Calculated properties

a-InGaZnO (In:Ga:Zn = 10:1:1), O atom (bonded to 4 In at 2.13 to 2.28 Å) (the higher in coupling of 2 such), melt-quench model no. 6, without defects; LAK on r2SCAN geometries (remark: such values missed their lab check; a learned potential made the glass); ¹⁷O quadrupolar coupling constant C_Q 1.29 MHz
gaseous GaCp3, name: tris(cyclopentadienyl)gallium; binary-encounter-Bethe (BEB) theory on Hartree-Fock orbitals with an ωB97M-V threshold (remark: not checked against measurements); 70 eV total electron ionisation (EI) cross-section 35.6 Å²; 100 eV total electron ionisation (EI) cross-section 34.5 Å²; 200 eV total electron ionisation (EI) cross-section 27.4 Å²; 500 eV total electron ionisation (EI) cross-section 16.2 Å²; 1000 eV total electron ionisation (EI) cross-section 9.89 Å²
wet-chemical oxidation of the Ge-Ge bond in a Ge(OH)2F-GeH3 cluster representing germanium by aqueous HO2⁻, with 3 extra water molecules treated explicitly, 1 mol L⁻¹ etchant, oxidation via a multistep mechanism; PBE0-D3(BJ)/SMD//B3LYP-D4 (remark: this method missed its lab check); Gibbs free energy of the reactant complex relative to the separated reactants at 25 °C -1.0 kJ/mol; first transition-state free energy referenced to the reactants at infinite separation (germanium–oxygen bond formation, 25 °C) 13.5 kJ/mol; Gibbs free energy of the intermediate (adduct) relative to the separated reactants at 25 °C -17.1 kJ/mol; free energy of the second transition state (formation of the Ge-O bond with cleavage of the Ge-Ge and O-O bonds) with respect to the isolated reactants at 25 °C 45.3 kJ/mol; ΔG(separated reactants → product complex) at 25 °C -378.5 kJ/mol
hydroxylated alpha-Al2O3 (0001) carrying 15.3 × 10¹⁴ bridging OH/cm², band of the O-H stretch of OH bonded to two Al (one mode per cell) at the reacting site after the step O-SiMe3* + AlMe3 → O-AlMe2* + SiMe4 (earlier: SiMe3(NMe2) binds at O-H and loses NMe2 as HNMe2), cell area 1.4 nm²; DFT-PBEsol (remark: not checked against measurements; the product may have lower forms; rough, from few k-points); infrared intensity per cell, sum of the two in-plane polarizations 6.0 km/mol